Computed values

At the HSE06 level, the (001) face of thenardite-type Cd$_{2}$SiO$_{4}$ (5.9 Å thick layer) shows an average nearest-neighbour interatomic distance of 1.819 Å, an extent of the slab's atomic coordinates along the surface normal of 4.591 Å and a shortest interatomic distance d$_{min}$ of 1.637 Å.
According to r2SCAN, the (110) face of tetragonal Cu$_{4}$Zr$_{3}$Sc (P4/mmm) (6.8 Å thick layer) has an average nearest-neighbour interatomic distance of 2.699 Å, an extent of the slab's atomic coordinates along the surface normal of 4.951 Å and a shortest interatomic distance d$_{min}$ of 2.645 Å.